First-principles data

r2SCAN+rVV10 predicts that TiN(111), with a full layer of O in the places of the next N (remark: an idealized termination) has a d-band centre of top-layer Ti relative to the Fermi level of 0.68 eV.
DFT-PBEsol gives a coherently strained 2 ML Ti overlayer on Ta(110) (remark: the added element's arrangement is assumed) a d-band centre of top-layer Ti relative to the Fermi level of 1.23 eV.